- HfTi2Cr2N5 (space group R3m): PBEsol+DMFT largest screened d-shell local moment in the paramagnetic phase 2.615 Bohr magnetons, maximum short-time (τ = 0) d-shell moment 2.908 Bohr magnetons